Simulation summary

At the RPBE ΔSCF on r2SCAN+rVV10 geometries level, a surface Ta atom (bonded to 5 N, and to S of the adsorbate; 0.6 Å below the adsorbate-free surface's top heavy atom) beside reacted SF6 (split into F2S (on Ta) and 4 × F (on Ta)) on bare cubic TaN(100), distorted (coverage 0.65 per nm²) (remark: its lab check passed, but had no case like this; the thin slab distorts; the surface is metastable, as it has a lower form; the slab is probably too thin, so it may be 0.4 eV off; other products may be lower) shows a Ta 4f7/2 CLS relative to the substrate component of -0.36 eV. According to PBEsol ΔSCF on r2SCAN+rVV10 geometries, a Ta atom (bonded to 5 Cl, and to 3 O of the surface) of intact adsorbed TaCl5 on bare, unpassivated (0001) surface of the α polymorph of Al$_2$O$_3$ (surface coverage 0.73 nm⁻²) (remark: not checked against measurements; less sure, as electrons probably drifted into a level that the hole pulls down; less sure for a transition metal in a compound) has a ΔBE(Ta 4f7/2) vs. gas-phase TaCl$_5$ (reference Ta bonded to 5 Cl) of -1.47 eV. At the r2SCAN ΔSCF on r2SCAN+rVV10 geometries level, a Ta atom (bonded to 5 Cl, and to O of the surface) of intact adsorbed TaCl5 on Si(100)-2×1 surface saturated with H–Si–Si–OH dimers, all oriented the same way within a row (surface coverage 0.85 nm⁻²) (remark: not checked against measurements; less sure, as electrons probably drifted into a level that the hole pulls down; less sure for a transition metal in a compound) shows a ΔBE(Ta 4f7/2) vs. gas-phase TaCl$_5$ (reference Ta bonded to 5 Cl) of -2.83 eV and a screening term in ΔE$_B$(Ta 4f7/2) relative to Ta bound to 5 Cl in TaCl$_5$(g) of -2.20 eV. At the RPBE ΔSCF on r2SCAN+rVV10 geometries level, a Ta atom (in Cl4Ta; bonded to 4 Cl, and to 2 Ru of the surface) of the adsorbed product of the step TaCl5 → TaCl4* + Cl* on pristine Ru(0001) (surface coverage 0.99 nm⁻²) (remark: not checked against measurements; the product may have lower forms; less sure for a transition metal in a compound) shows a tantalum 4f7/2 core-electron binding energy shift (ΔCEBE) from Ta bonded to 5 Cl in gaseous TaCl$_5$, after addition of the work function of the surface without adsorbate of -4.50 eV. According to PBEsol ΔSCF on r2SCAN+rVV10 geometries, a Ta atom (bonded to 5 Cl, and to O of the surface) of intact adsorbed TaCl5 on dehydrated amorphous SiO$_2$ with strained, exposed Si sites and 1.4 free OH/nm² (surface coverage 0.69 nm⁻²) (remark: not checked against measurements; one small patch, and a learned potential made the glass; the surface is metastable, as it has a lower form; at best metastable, as a reacted form is lower; a bond of the surface opens; less sure for a transition metal in a compound) has a ΔBE(Ta 4f7/2) vs. gas-phase TaCl$_5$ (reference Ta bonded to 5 Cl) of -2.35 eV. According to RPBE ΔSCF on r2SCAN+rVV10 geometries, a Ta atom (bonded to 5 N) of gaseous pentakis(dimethylamido)tantalum (Ta(NMe2)5) (isolated molecule) (remark: its lab check passed, but lacked some of these elements; less sure for a transition metal in a compound) has a ΔBE(Ta 4f7/2) vs. gas-phase TaCl$_5$ (reference Ta bonded to 5 Cl) of -4.30 eV. According to r2SCAN ΔSCF on r2SCAN+rVV10 geometries, a Ta atom (bonded to 5 Cl, and to O of the surface) of intact adsorbed TaCl5 on InGaZnO$_4$ (amorphous, 6.9 surface OH per nm²) (surface coverage 0.86 nm⁻²) (remark: not checked against measurements; one small patch, and a learned potential made the glass; the surface is metastable, as it has a lower form; at best metastable, as a reacted form is lower; a bond of the surface opens; less sure, as electrons probably drifted into a level that the hole pulls down; less sure for a transition metal in a compound) has a ΔBE(Ta 4f7/2) vs. gas-phase TaCl$_5$ (reference Ta bonded to 5 Cl) of -2.49 eV and a screening term in ΔE$_B$(Ta 4f7/2) relative to Ta bound to 5 Cl in TaCl$_5$(g) of -1.06 eV. According to RPBE ΔSCF on r2SCAN+rVV10 geometries, a Ta atom (in C8H24N4Ta; bonded to 4 N, and to 2 Mo of the surface) of reacted Ta(NMe2)5 (split into C8H24N4Ta (on Mo) and C2H6N (on Mo)) on pristine Mo(110) (surface coverage 0.89 nm⁻²) (remark: not checked against measurements; other products may be lower; less sure for a transition metal in a compound) has a core-level Ta 4f7/2 binding-energy shift (relative to Ta bonded to 5 N in gaseous Ta(NMe2)5, after adding the adsorbate-free surface's work function) of -1.07 eV. According to RPBE ΔSCF on r2SCAN+rVV10 geometries, a Ta atom (bonded to 5 Cl, and to Co and 3 Si of the surface) of intact adsorbed TaCl5 on adsorbate-free CoSi$_2$(111) cut to expose an intact Si-Co-Si sandwich layer (surface coverage 0.91 nm⁻²) (remark: not checked against measurements; at best metastable, as a reacted form is lower; less sure for a transition metal in a compound) has a tantalum 4f7/2 core-electron binding energy shift (ΔCEBE) from Ta bonded to 5 Cl in gaseous TaCl$_5$, after addition of the work function of the surface without adsorbate of -3.75 eV. At the r2SCAN ΔSCF on r2SCAN+rVV10 geometries level, a Ta atom (bonded to 5 N, and to 2 Rh of the surface) of intact adsorbed Ta(NMe2)5 on bare Rh(111) (coverage 1.01 per nm²) (remark: not checked against measurements; at best metastable, as a reacted form is lower; less sure for a transition metal in a compound) shows a core-level Ta 4f7/2 binding-energy shift (relative to Ta bonded to 5 N in gaseous Ta(NMe2)5, after adding the adsorbate-free surface's work function) of 0.20 eV, an initial-state part of the Ta 4f7/2 shift (relative to Ta bonded to 5 N in gaseous Ta(NMe2)5, after adding the adsorbate-free surface's work function) of 2.56 eV and a final-state (screening) part of the Ta 4f7/2 shift (relative to Ta bonded to 5 N in gaseous Ta(NMe2)5, after adding the adsorbate-free surface's work function) of -2.36 eV. According to PBEsol ΔSCF on r2SCAN+rVV10 geometries, a Ta atom (in Cl4Ta; bonded to 4 Cl, and to 2 Ru and 2 Al of the surface) of reacted TaCl5 (split into Cl4Ta (on Al and Ru) and Cl (on Al and Ru)) on clean RuAl(110) (surface coverage 1.00 nm⁻²) (remark: not checked against measurements; other products may be lower; less sure for a transition metal in a compound) has a tantalum 4f7/2 core-electron binding energy shift (ΔCEBE) from Ta bonded to 5 Cl in gaseous TaCl$_5$, after addition of the work function of the surface without adsorbate of -4.46 eV. According to RPBE ΔSCF on r2SCAN+rVV10 geometries, a Ta atom (bonded to 5 Cl, and to 2 Cu of the surface) of intact adsorbed TaCl5 on bare Cu(111) (coverage 1.14 per nm²) (remark: not checked against measurements; less sure for a transition metal in a compound) has a tantalum 4f7/2 core-electron binding energy shift (ΔCEBE) from Ta bonded to 5 Cl in gaseous TaCl$_5$, after addition of the work function of the surface without adsorbate of -4.28 eV.